r2SCAN run on fcc Ir Σ3(112)[1-10] symmetrical tilt grain boundary with Mg solute, solute on the Ir site 1.4 Å away from the interface plane, boundary area of 0.72 nm² per solute atom (remark: this method missed its lab check) finished: segregation energy from a substitutional site in bulk Ir (negative if bound) = 0.15 eV